Computed values

crystal	space group	method	remark	result
Ag3Cl6Cs	P1, triclinic	r²SCAN+rVV10	-	dNN(Ag–Cl) 2.42 Å; dNN(Cs–Cl) 3.29 Å
Sc2Pd2Si3	Cmcm	r2SCAN	-	principal EFG component Vzz at the Pd site -3.97 ×10²¹ V/m²; (Vxx − Vyy)/Vzz at the Pd site 0.06; modulus of the palladium nuclear quadrupole coupling e²Qq/h 63.3 MHz; Pd NQR frequency ν_NQR (highest line) 19.0 MHz
Cs4F3O2	C2/c, monoclinic	r²SCAN+rVV10	-	effective density of states at the valence band edge at 300 K 9.9e+20 per cm³; spacing between the uppermost valence band and the next one of like spin 0.00 eV; splitting between the highest spin-up and highest spin-down valence states 0.45 eV
Cs3DyTb2Te6	C2/m, monoclinic	r²SCAN+rVV10 shifted to the HSE06 gap	4f levels left out	theoretical onset energy in excess of the band gap Eg 0.91 eV; photon energy hν at the 10 per micron onset of direct absorption 2.86 eV; linear absorption coefficient (direct transitions, 589 nm) 0.00 per μm; photovoltaic efficiency limit of a 0.5 μm film from direct optical transitions 4.6 %